Calculations on rhombohedral RbCd2BO3BrCl (R3, no. 146) with r2SCAN+D3(BJ) yield a harmonic average of the effective mass of holes over crystal directions of 2.190 m_0, a highest Gamma-point phonon wavenumber of the calculated cell of 1248 cm⁻¹ and a ΔE_mix vs. R32 RbCd2BO3Br2 and R32 RbCd2BO3Cl2 of -0.571 meV per atom.
Calculations on monoclinic ordered Al0.2Ga0.8Sb0.4As0.6 (Cm, no. 8) with GGA-PBEsol (remark: doubtful: the gap is so narrow that the bands may be inverted) yield a harmonic average of the effective mass of holes over crystal directions of 0.060 m_0.
Calculations on tetragonal In3BP4 (P-4m2, no. 115) with GGA-PBEsol (remark: doubtful: the gap is so narrow that the bands may be inverted) yield a harmonic average of the effective mass of holes over crystal directions of 0.143 m_0.
With GGA-PBEsol, we obtain for cubic Ac4SeS3Cl4 (P-43m, no. 215) (remark: doubtful) a harmonic average of the effective mass of holes over crystal directions of 1.350 m_0.
Calculations on monoclinic Hg3HfTi2N6 (C2/m, no. 12) with LAK yield a harmonic average of the effective mass of holes over crystal directions of 0.461 m_0.
With optB88-vdW, we obtain for tetragonal ordered ZrRhAs0.5P0.5 (P-4m2, no. 115) a harmonic average of the effective mass of holes over crystal directions of 0.358 m_0, an isotropic shear modulus μ (Hill approximation) of 54.93 GPa, a Young's modulus (Voigt–Reuss–Hill average) of 147.1 GPa, an elastic stiffness c11 of 232.6 GPa and an elastic stiffness c12 of 99.40 GPa.
Calculations on CaTlSbBr5Cl (P1) with MVS yield a harmonic average of the effective mass of holes over crystal directions of 1.193 m_0.
With GGA-PBEsol, we obtain for orthorhombic Cu2CdSiTe2S2 (Fmm2, no. 42) a harmonic average of the effective mass of holes over crystal directions of 0.443 m_0, an isotropic shear modulus μ (Hill approximation) of 24.12 GPa, a Young's modulus (Voigt–Reuss–Hill average) of 64.49 GPa, a highest Gamma-point phonon wavenumber of the calculated cell of 425.7 cm⁻¹, a ΔE_mix vs. I-42m Cu2CdSiS4 and I-42m Cu2CdSiTe4 of 53.13 meV per atom and a Voigt-Reuss-Hill Poisson ratio ν_VRH of 0.337.
Calculations on TlK4CuO2S (P4/mmm) with MS-B86bl (remark: doubtful) yield a harmonic average of the effective mass of holes over crystal directions of 4.641 m_0.
Calculations on monoclinic Pb2MgSnTe4 (P2/m, no. 10) with HLE17 yield a harmonic average of the effective mass of holes over crystal directions of 0.121 m_0.
Calculations on Ga2AlPAs2 (P3m1) with PBEsol+SOC yield a harmonic average of the effective mass of holes over crystal directions of 0.138 m_0.
Calculations on cubic Ca2TiSnO6 (Fm-3m, no. 225) with WC (remark: doubtful) yield a harmonic average of the effective mass of holes over crystal directions of 1.091 m_0.
Calculations on monoclinic CsAcSeS (P2/m, no. 10) with GGA-PBEsol (remark: doubtful) yield a harmonic average of the effective mass of holes over crystal directions of 0.615 m_0.
Calculations on Ca3PbTe2Br4 (Pm) with LDA yield a harmonic average of the effective mass of holes over crystal directions of 0.691 m_0.
With GGA-PBEsol, we obtain for tetragonal MgB2SiN4 (I-42m, no. 121) (remark: doubtful) a harmonic average of the effective mass of holes over crystal directions of 1.787 m_0.
Calculations on K3Au3H4F2 (Cm) with GGA-PBEsol yield a harmonic average of the effective mass of holes over crystal directions of 1.536 m_0.